Calculated properties

The reaction Ti-O + H2O → Ti-OH + H-O of one molecule with one Ti-O bond in vitreous TiO2 (at one 1.92 Å bond picked for a low transition state, with the attacked Ti bonded to 5 O, and the leaving O to 3 Ti at angles of 105° and 114° to the bond, with the molecule beside it, before it reacts) was studied in r²SCAN+rVV10 (remark: a learned potential made the glass; other bonds change too), where its net Bader charge of the titanium atom under attack equals 2.31 e, its leaving O Bader charge equals -1.18 e, its Bader charge of the oxygen from the molecule equals -1.30 e and its Bader charge of the transferred hydrogen equals 0.67 e.